Li₃TaTe₄ in Pm3̄m was studied in PBE, where its average DOS within approximately ±0.2 eV of the Fermi level equals 0.881 states/eV per atom.
bismuth manganese trioxide in R3c was studied in vdW-DF-C09, where its average DOS within approximately ±0.2 eV of the Fermi level equals 0.139 states/eV per atom, its spin polarisation near the Fermi level equals 93.33 % and its largest on-site spin moment equals 3.626 μB. As measured, BiMnO3 (monoclinic perovskite, C2) has an ordered moment of 3.2 μB (for Mn, 20 K, neutron powder diffraction).